Computed values

Formula & System & Method & Remark & Result \\
\hline
bare (110) face of tungsten & reaction HfCp(NMe2)3 → Hf(C5H5)(NMe2)2* + NMe2* (HfCp(NMe2)3 = (cyclopentadienyl)tris(dimethylamido)hafnium) at a full inhibitor layer of aniline (bound by aniline → C6H6N* + ½ H2; 2.7 per nm²), supercell area of 1.48 nm² & rev-vdW-DF2//r2SCAN+rVV10 & not checked against measurements; a structure isn't fully relaxed; from a constrained structure, not a true saddle & TS energy relative to separated reactants 3.07 eV; reaction barrier from the adsorbed state 3.89 eV; increase in TS energy caused by the inhibitor, relative to the uninhibited surface, each at its best site 5.45 eV \\
pristine (100) surface of TiN & reaction [C2H5S2]* + Ru(tmm)(CO)3 → [C2H5S2]Ru(tmm)(CO)2* + CO (Ru(tmm)(CO)3 = tricarbonyl(trimethylenemethane)ruthenium) at a full inhibitor layer of 1,2-ethanedithiol (bound by ethanedithiol → C2H5S2* + ½ H2; 3.4 per nm²), less one molecule per cell,, supercell area of 1.78 nm² & optB88-vdW//r2SCAN+rVV10 & not checked against measurements; a higher saddle may lie on the way; an unconfirmed saddle; the reference layer relaxed to a lower form & TS energy relative to separated reactants 0.64 eV; reaction barrier from the adsorbed state 1.64 eV \\
a-HfO2 with a surface OH coverage of 6.7 per nm² & reaction MoCl5 → MoCl4* + Cl* at a full inhibitor layer of acetylacetone (enol) (bound by Hacac + OH* → C5H7O2* + H2O; 3.3 per nm²), supercell area of 1.19 nm² & r2SCAN+rVV10 & not checked against measurements; one patch of a glass that a learned potential made; the top may be a constrained point on the way into the layer; the top of the way in, as none of the reaction's own was located & TS energy relative to separated reactants 1.12 eV; increase in TS energy caused by the inhibitor, relative to the uninhibited surface, each at its best site 3.70 eV \\
bare (0001) face of ruthenium & reaction Ru(tmm)(CO)3 → Ru(tmm)(CO)2* + CO* (Ru(tmm)(CO)3 = tricarbonyl(trimethylenemethane)ruthenium) at a full inhibitor layer of pinacolborane (bound by HBpin → BC6H12O2* + ½ H2; 2.5 per nm²), supercell area of 1.57 nm² & optB88-vdW//r2SCAN+rVV10 & not checked against measurements; the inhibitors move aside, over an unknown barrier; the top may be a constrained point on the way into the layer & TS energy relative to separated reactants 3.21 eV; increase in TS energy caused by the inhibitor, relative to the uninhibited surface, each at its best site 6.36 eV \\
bare (111) face of copper & reaction Ru(EtCp)2 → C14H17Ru* + H* (by C-H scission; Ru(EtCp)2 = bis(ethylcyclopentadienyl)ruthenium) at a full inhibitor layer of 1,3-diisopropylimidazol-2-ylidene (bound by IiPr → IiPr*; 1.3 per nm²), supercell area of 1.48 nm² & r2SCAN+rVV10 & not checked against measurements & TS energy relative to separated reactants 1.37 eV; reaction barrier from the adsorbed state 2.18 eV; increase in TS energy caused by the inhibitor, relative to the uninhibited surface, each at its best site 1.41 eV; ΔE_rxn (separated reactants → adsorbed products) 0.63 eV \\
amorphous SiO2 with 4.1 OH per nm² & reaction O-[C3H9Si]* + GaCl3 → O-GaCl2* + [C3H9Si]Cl at a full inhibitor layer of (dimethylamino)trimethylsilane (bound by SiMe3(NMe2) + H* → SiC3H9* + C2H7N; 2.8 per nm²), 1.45 nm² cell & r2SCAN+rVV10 & not checked against measurements; one patch of a glass that a learned potential made; the slab has a lower form & TS energy relative to separated reactants 0.84 eV; reaction barrier from the adsorbed state 1.52 eV; ΔE_rxn (separated reactants → adsorbed products) -0.03 eV; overall reaction energy, separated reactants to separated products -0.01 eV \\
bare (110) face of molybdenum & reaction MoO2Br2 → MoOBr2* + O* at a full inhibitor layer of acetylacetone (enol) (bound by Hacac → C5H7O2* + ½ H2; 3.3 per nm²), supercell area of 1.54 nm² & optB88-vdW//r2SCAN+rVV10 & not checked against measurements; the top may be a constrained point on the way into the layer & TS energy relative to separated reactants -0.15 eV; increase in TS energy caused by the inhibitor, relative to the uninhibited surface, each at its best site 4.80 eV \\